Computed values

GaAlBAs3 (Cm)
functional: r²SCAN
crystal density: 4.709 g cm⁻³
mean nearest-neighbour distance: 2.217 Å
cell parameter a: 12.62 Å
cell length b: 3.774 Å
c-axis lattice parameter: 5.448 Å
β angle of the conventional unit cell: 115.5 °

BrHHfSe (R3m, no. 160)
functional: evGW0@r2SCAN
calculated Eg^dir: 3.543 eV

Ga2MnRh3 (P-3m1, no. 164), spins up-up-down-down
functional: rev-vdW-DF2
largest single-site spin moment (m_max): 3.569 μ_B

C14H16Cu2N8S4 (P-1, no. 2)
functional: HLE16
total magnetic moment per atom: 0.0 Bohr magnetons per atom